Calculated properties

ceria (CeO2) in Fm-3m, +1% biaxial strain in the (001) plane, other dimensions held / PET-OMat-S+D3(BJ) (machine-learned potential) / ΔE vs. the undeformed cell: 3.578 meV atom⁻¹ / mean in-plane stress (negative in compression): 4.222 GPa
cotunnite (PbCl2), (001)-plane biaxial strain: +4.5%, cell clamped out of plane / r²SCAN / ΔE vs. the undeformed cell: 18.67 meV atom⁻¹ / mean in-plane stress (negative in compression): 2.402 GPa
VNbO5 in Cm, (001)-plane biaxial strain: -3.6%, cell clamped out of plane / GGA-PBEsol / ΔE vs. the undeformed cell: 46.35 meV atom⁻¹ / mean in-plane stress (negative in compression): -16.19 GPa
SnSi3O8 in Immm, -1% biaxial strain in the (001) plane / rigid-ion Morse (force field) / ΔE vs. the undeformed cell: 3.944 meV atom⁻¹ / mean in-plane stress (negative in compression): -6.946 GPa
ordered Zr0.5Ti0.5SSe, free-standing 2D crystal, ε_xx = +2%, other strain components zero, x ∥ shortest lattice vector / GFN1-xTB (tight binding) / ΔE vs. the undeformed cell: 2.282 meV atom⁻¹ / uniaxial stress as force per unit width (positive for tension): 0.926 N/m
BiSbTe3, free-standing 2D crystal, biaxial strain ε_∥ = +3.2% / LDA (remark: doubtful) / ΔE vs. the undeformed cell: 14.39 meV atom⁻¹
MgZnSiO4 in Imma, +2.4% uniaxial strain along [001] / GGA-PBEsol / ΔE vs. the undeformed cell: 3.430 meV atom⁻¹ / uniaxial normal stress (compression negative): 4.900 GPa
SnSi4Ge5 in R3m, -3% biaxial strain in the (0001) plane, other dimensions held / MACE-MPA-0 (machine-learned potential) / ΔE vs. the undeformed cell: 23.06 meV atom⁻¹ / mean in-plane stress (negative in compression): -5.747 GPa
V5ZrCN5 in P3m1, +2% equibiaxial strain in (0001) / PET-OMat-S (machine-learned potential) / ΔE vs. the undeformed cell: 12.76 meV atom⁻¹ / mean in-plane stress (negative in compression): 10.47 GPa
MgCdSn2O6 in R3, +1.5% biaxial strain in the (10-10) plane, other dimensions held / SevenNet-0 (machine-learned potential) / ΔE vs. the undeformed cell: 4.922 meV atom⁻¹ / mean in-plane stress (negative in compression): 4.029 GPa
ordered In0.75Ga0.25N in Pm, +1% equibiaxial strain in (001) / PET-OMAD-S (machine-learned potential) / ΔE vs. the undeformed cell: 2.096 meV atom⁻¹ / mean in-plane stress (negative in compression): 2.314 GPa
PdK2C2 in P-3m1, uniaxially strained by +2.4% along [0001] / GGA-PBE / ΔE vs. the undeformed cell: 9.083 meV atom⁻¹ / uniaxial normal stress (compression negative): 5.074 GPa